{"compound": "CdGaSbSe", "space_group": "R3m", "system": "self-trapped hole", "method": "r²SCAN+rVV10", "remark": "no self-trapped carrier was found", "self-trapping energy E_ST [eV]": 0.00}
{"compound": "(010)-oriented Co1 O10 P2 V2 surface", "space_group": "#14", "system": "top layer O, then V, from the bulk band edges", "method": "r²SCAN+U", "ionisation energy [eV]": 7.9}
{"compound": "(010)-oriented F2 La2 Ni1 O3 surface", "space_group": "#66", "system": "top layer a half layer of O, then F, from the bulk band edges", "method": "HSE06", "ionisation energy [eV]": 6.5}
{"compound": "ZnTe", "space_group": "F-43m", "system": "F on Te's site, in the growth that favours it most", "method": "r²SCAN+rVV10 with HSE06 band edges", "defect formation energy with E_F halfway between the VBM and CBM [eV]": 1.97}
{"compound": "Ga1 N1 O2 Zn2", "space_group": "#36", "system": "O antisite on the N site", "method": "HSE06", "trap level E_t − E_v (+/0) [eV]": 2.61, "trap depth E_c − E_t (+/0) [eV]": 0.03}
{"compound": "BaTaF7", "space_group": "Pa-3", "system": "interstitial H", "method": "DD-RSH-CAM", "trap level E_t − E_v (+/−) [eV]": 8.77, "trap depth E_c − E_t (+/−) [eV]": 2.94}
{"compound": "(110)-oriented Mg2 O8 V3 surface", "space_group": "#12", "system": "top layer O, then O and MgV", "method": "r²SCAN+U", "surface energy [J/m2]": 0.9}
{"compound": "wurtzite AlN", "system": "O-O pair (O(N)–O(N))", "method": "r2SCAN", "minimum computed energy of the pair at 4.37 Å relative to the pair at its shortest separation (total charge +2) [eV]": -0.21}
{"compound": "Ge2 N6 Sr5", "space_group": "#15", "system": "Li-on-Sr substitution, Wyckoff position 8f (0.16, 0.41, 0.72), chemical potentials set by the host's decomposition products", "method": "r²SCAN with HSE06 band edges", "remark": "further charges may be stable", "defect formation energy with E_F halfway between the VBM and CBM [eV]": 1.54}
{"compound": "BaSe3", "space_group": "P-421m", "system": "S on Se's site, site 4e at 0.19 0.69 0.48, in the growth that favours it most", "method": "r²SCAN+rVV10 with HSE06 band edges", "formation energy E_f of the defect with charge 0 for a Fermi level at the top of the valence band [eV]": 0.07, "formation energy E_f of the defect with charge -2 for a Fermi level at the top of the valence band [eV]": 3.92}
{"compound": "Al1 Se3 Si1", "space_group": "#162", "system": "N-on-Se substitution, at the allowed chemical potentials that minimize its formation energy", "method": "r²SCAN+rVV10 with HSE06 band edges", "defect formation energy with E_F halfway between the VBM and CBM [eV]": 2.61}
{"compound": "Te4O9", "space_group": "R-3", "system": "C on O's site, site 18f at 0.03 0.77 0.55", "method": "DD-RSH-CAM", "trap level E_t − E_v (+/0) [eV]": 3.11, "trap depth E_c − E_t (+/0) [eV]": 1.34}